Simulation summary

1. Na$_2$MoO$_6$Se (P2$_1$3, No. 198): r2SCAN electric field gradient (EFG) V$_{zz}$ at molybdenum nuclei 8.51 ×10²¹ V/m², quadrupole asymmetry parameter for molybdenum 0.00, magnitude of e²qQ/h at the Mo site 4.53 MHz, highest Mo NQR frequency 1.36 MHz, electric field gradient (EFG) V$_{zz}$ at selenium nuclei -34.9 ×10²¹ V/m², quadrupole asymmetry parameter for selenium 0.00
2. Zr2TiNiPd3As4 (Pm): r2SCAN average Zr Bader charge 1.69 e, average Ti Bader charge 1.44 e, average Ni Bader charge -0.14 e, average Pd Bader charge -0.45 e, average As Bader charge -0.83 e
3. CaFe2O2(AsO4)2 (C2/m): r2SCAN+U shifted to the HSE06 gap zero-frequency electronic refractive index 2.27, ε$_{inf}$ 5.13, n at 589 nm 2.78, static electronic birefringence 0.437, birefringence at a wavelength of 589 nm 0.895, optical absorption edge at 1 μm⁻¹ (direct transitions only) 2.13 eV
4. BaZnTiSe4 (P4/nbm): HSE06 calculated E$_g$^dir 2.97 eV, calculated energy gap including spin-orbit interaction 2.62 eV